First-principles data

oxygen vacancy in amorphous Ga–Zn–O (Ga:Zn = 1:2), 156-atom model no. 5, E_F = E_CBM, chemical potential from ½O2 | r²SCAN (remark: a learned potential made the glass; not checked against measurements) | lowest defect formation energy over all sites, charge state +2: 2.96 eV | lowest defect formation energy over all sites, charge state 0: 2.98 eV
gaseous AlHMeCl⁻, doublet, anion of: chlorohydrido(methyl)aluminium | ωB97X-D3(BJ) | Al–H distance (center to ligand): 1.631 Å | r(Al-C): 2.004 Å | r(Al-Cl): 2.243 Å | C–Al–Cl angle: 106 deg | C–Al–H angle: 112 deg | Cl–Al–H angle: 107 deg